We ran DFT-r2SCAN on the (0001) surface of Ti2GeN (space group P63/mmc) (ending in Ti over N and, on the other side, ending in Ge over Ti) and found that its mean surface energy is 2.41 J/m² and its mean tensile surface stress averaged over directions is 1.8 N/m.

When the (101̄0) facet of TiO (space group P6̄2m) (terminated by half a plane of TiO over Ti) is calculated with DFT-r2SCAN, the tensile surface stress averaged over directions is 1.7 N/m.